Simulation summary

## Zn7Ni5Ca (Imm2, no. 44)
r2SCAN results
bulk elastic modulus: 121 GPa

## OsCeSi (P4/nmm, no. 129)
r2SCAN results
λ at the reflectance dip: 510 nm
reflectance at the local minimum of the reflection spectrum: 40 %

## hexagonal copper(I) ferrite
r2SCAN+U results
formation energy relative to the convex hull: 12 meV atom⁻¹
ρ_calc: 5.50 g cm⁻³
experiment: CuFeO2 (delafossite, R-3m): density 5.41 g/cm³ (natural mineral)

## Y2SrBa3Sb2O12 (R3, no. 146)
r2SCAN results
average Ba Bader charge: 1.58 e
average Sr Bader charge: 1.64 e
average Y Bader charge: 2.22 e
average Sb Bader charge: 3.05 e
average O Bader charge: -1.41 e

## LiKSi2O5 (P21, no. 4)
r2SCAN results
m_e* at 11° from c: 0.49 m_e
electron effective mass m_e* along the b direction: 0.51 m_e
m_e* (11° from a*): 0.54 m_e

## ZnRu2Ti3 (P4/mmm, no. 123)
r2SCAN results
remark: metallic, and in good metals electrons carry most of the heat
Pugh's ductility index (B/G): 1.92
speed of sound (longitudinal): 6.37 km s⁻¹
transverse wave speed c_T: 3.53 km s⁻¹
average sound velocity: 3.93 km s⁻¹
Debye temperature T_D: 478 K
minimum lattice thermal conductivity: 1.2 W m⁻¹ K⁻¹

## Ca3Pd5Al2 (P4/mbm)
r2SCAN results
CIELAB lightness: 87
CIE 1976 a* coordinate: -4
b* coordinate in CIELAB colour space: 15
C* (CIELAB color): 15

## CaCuAs2O7 (P21/c)
r2SCAN+U results
maximum spin moment within an atomic sphere: 0.74 μB
ΔE (lowest non-altermagnetic order minus lowest altermagnetic order): -2.7 meV per magnetic atom